DFT results

* Ir(CH$_2$CHCH$_2$)(CO)$_2$* dissociation into Ir(CH$_2$CHCH$_2$)(CO)* and CO* on Ir(100): RPBE//rev-vdW-DF2 (remark: this method puts whole depositions too far uphill) surface reaction energy ΔE, each adsorbate in its own cell -0.51 eV
* surface step Ti(CH$_3$)(ads) → Ti(ads) + CH$_3$(ads) on Ti$_5$Si$_3$(0001) with mixed Si/Ti termination: rev-vdW-DF2 (remark: this method puts whole depositions too far uphill; the program warned about an electronic state) surface reaction energy ΔE, each adsorbate in its own cell -0.56 eV
* the reaction Al(acac)I* → Al(acac)* + I* on Al/Cu-terminated η2-CuAl(001) (axes b < c < a), acac: acetylacetonate: rev-vdW-DF2 (remark: this method puts whole depositions too far uphill) surface reaction energy ΔE, each adsorbate in its own cell 0.35 eV
* ZrI$_4$* + AlI$_3$* → AlI$_4$* + ZrI$_3$* over Al-terminated ZrAl$_3$(110) in the D0_23 structure: rev-vdW-DF2 (remark: this method puts whole depositions too far uphill) surface reaction energy ΔE, each adsorbate in its own cell 1.42 eV
* CH$_2$N(ads) → CH$_2$(ads) + N(ads) on NiSi(010) (Ni/Si termination, b < a < c): rev-vdW-DF2 (remark: not checked against measurements) surface reaction energy ΔE, each adsorbate in its own cell -0.88 eV
* loss of one F atom from adsorbed AlClF to the Al/Ru-terminated RuAl(110) surface, leaving AlCl* and F*: optB88-vdW//rev-vdW-DF2 (remark: this method puts whole depositions too far uphill) surface reaction energy ΔE, each adsorbate in its own cell 0.55 eV
* the reaction SiHCl2* → SiCl2* + H* on Rh(100): r2SCAN+rVV10//rev-vdW-DF2 (remark: not checked against measurements) surface reaction energy ΔE, each adsorbate in its own cell -0.81 eV
* reaction Al(iPr-amd)I* → Al(iPr-amd)* + I* on Al-terminated NiAl(100), iPr-amd: N,N'-diisopropylacetamidinate: r2SCAN+rVV10//rev-vdW-DF2 (remark: this method puts whole depositions too far uphill) surface reaction energy ΔE, each adsorbate in its own cell -0.23 eV
* surface reaction CH$_3$CHNH_ads → CH$_3$CNH_ads + H_ads on single-crystal Pt(111): optB88-vdW//rev-vdW-DF2 (remark: not checked against measurements) surface reaction energy ΔE, each adsorbate in its own cell -0.36 eV
* (111) surface of diamond covered with hydrogen except at the reaction site, reaction SiH2(g) → SiH2* (addition to dangling bonds; one Si atom bonds to the bare site) at a bare C atom, a neighbouring C bears H, 0.88 nm² cell: ωB97M-V//r2SCAN+rVV10 (remark: not checked against measurements; a structure isn't fully relaxed) reaction energy ΔE, separated reactants → product -2.56 eV
* reaction Cu(hfac)(cod)* → Cu(cod)* + hfac* on Al/Cu-terminated θ-CuAl2(101), cod: 1,5-cyclooctadiene, hfac: hexafluoroacetylacetonate: rev-vdW-DF2 (remark: this method puts whole depositions too far uphill; the surface itself rearranges) surface reaction energy ΔE, each adsorbate in its own cell -0.51 eV
* elementary step PH* → H* + P* on the (110) surface of tetragonal MoSi$_2$ terminated by both Mo and Si: optB88-vdW//rev-vdW-DF2 (remark: not checked against measurements) surface reaction energy ΔE, each adsorbate in its own cell -0.75 eV
* elementary step C$_2$H$_6$_ad → 2 CH$_3$_ad on Si-terminated Mo$_5$Si$_3$(110): r2SCAN+rVV10//rev-vdW-DF2 (remark: not checked against measurements) surface reaction energy ΔE, each adsorbate in its own cell -0.37 eV
* elementary reaction TiF$_4$(ads) + SiH$_3$(ads) → TiF$_3$(ads) + SiH$_3$F(ads) on the Si/Ti-terminated (131) surface of C54-TiSi$_2$ in the a < b < c setting: RPBE//rev-vdW-DF2 (remark: this method puts whole depositions too far uphill) surface reaction energy ΔE, each adsorbate in its own cell 0.17 eV
* reaction Co(iPr-dad)* → Co(CH3CH(CH3)NCHCNCH(CH3)CH3)* + H* on Co/Si-terminated CoSi2(110), iPr-dad: 1,4-diisopropyl-1,4-diazabutadiene: RPBE//rev-vdW-DF2 (remark: this method puts whole depositions too far uphill) surface reaction energy ΔE, each adsorbate in its own cell 0.06 eV
* the reaction HCHO* → HCO* + H* on Mo(110) precovered with 2.3 (Cp) per nm², 1.75 nm² cell: RPBE//rev-vdW-DF2 (remark: not checked against measurements) surface reaction energy ΔE, each adsorbate in its own cell -0.31 eV